Task: estimate the r2SCAN result for the (100) YNi<sub>2</sub>Si<sub>2</sub> surface in I4/mmm (5.9-Å-thick slab).
Answer: electron work function 4.2 eV

Task: estimate the HSE06 result for the neutral Al vacancy in GaAlN<sub>2</sub> in R-3m (32 atoms per supercell).
Answer: calculated largest eigenvalue gap in the neighborhood of the Fermi level 1.917 eV and calculated ε(lowest unoccupied) − ε(highest occupied) 0.000 eV

Q: What does PBEsol give for Cs2H2SeSO8 in No. 7?
A: The average distance from S to its 4 nearest neighbors is 1.496 Å and the average distance from Se to its 4 nearest neighbors is 1.674 Å.

Task: estimate the r²SCAN+D3(BJ)-ATM result for Ba3HfTi2O9 in Cmm2.
Answer: calculated largest eigenvalue gap in the neighborhood of the Fermi level 2.688 eV and calculated ε(lowest unoccupied) − ε(highest occupied) 2.688 eV